DFT results

According to DFT (r2SCAN), the (11-20) surface of CoCuAl5 (R3m) (4.2 Å film) has a WF of 4.3 eV.
According to DFT (LDA), the (10-10) surface of Nb4V2Mo3 (P-3m1) (7.8 Å film) has a WF of 3.6 eV.